Calculated properties

- bare Ru(10-10) following bromine adsorption, 17.4 × 10¹⁴ cm⁻² Br added, surface unit cell of 0.92 nm²: r2SCAN+rVV10 (remark: a lower structure may exist; a rebuilt layer, which a real surface needn't reach; from a provisional projection; its electronic state is in doubt; r2SCAN+rVV10's magnetism here may be an artefact) Br-Ru ICOHP (avg.), added Br attached to 1 Ru -3.29 eV, average Br–Ru ICOBI of added Br atoms coordinated to 1 Ru 0.76